Simulation summary

crystal; space group; system; method; remark; E_surf [J/m2]
Nb3W(0001) surface; R-3m, rhombohedral; slab thickness = 5.6 Å; r²SCAN; -; 2.82
Al3As2Sb; P63mc; (10-10) surface, 7.1 Å film; LDA; doubtful: it includes the strain energy of another functional's geometry; 0.69
VIr3In2; P4/mmm; (101) surface, 5.6 Å film; r²SCAN; doubtful: it includes the strain energy of another functional's geometry; 1.79
ordered Cd0.25Hg0.5Zn0.25S(11-20) surface; P3m1, trigonal; slab thickness = 8.1 Å; r²SCAN+rVV10; doubtful: it includes the strain energy of another functional's geometry; 0.40
MgTi2Nb(110) surface; P4/mmm, tetragonal; slab thickness = 9.3 Å; PBEsol; -; 1.83
Ni2GaSi(110) surface; P4/mmm, tetragonal; slab thickness = 3.9 Å; r²SCAN; -; 1.16
Sc2ZnAl2; P4/mbm; (100) surface, 6.5 Å film; LDA; doubtful: it includes the strain energy of another functional's geometry; 1.68
CsCdInP2(100) surface; C2/m, monoclinic; slab thickness = 20.5 Å; PBEsol; -; 0.28
SrIr2Ge2(100) surface; I4/mmm, tetragonal; slab thickness = 6.3 Å; r²SCAN+SOC; -; 1.44
MnBiS2Cl(010) surface; Pnma, orthorhombic; slab thickness = 5.7 Å; HSE06; not the ground state; 0.58
Pt3CuAl2(110) surface; P4/mmm, tetragonal; slab thickness = 6.0 Å; r²SCAN+SOC; doubtful: it includes the strain energy of another functional's geometry; 1.74
K2HOBr(100) surface; P2_1/m, monoclinic; slab thickness = 12.6 Å; r²SCAN; -; 0.22